Crystal; Space group; Case; Method; d_min(O–N), q = +2 [angstrom]; d_min(O–N), q = +1 [angstrom]; d_min(O–N), q = 0 [angstrom]; d_min(O–Al), q = -2 [angstrom]
monoclinic ordered In0.125Al0.875N; Cm, #8; interstitial O atom, atomically ordered alloy; DD-RSH-CAM; 1.23; 1.35; 1.45; 1.76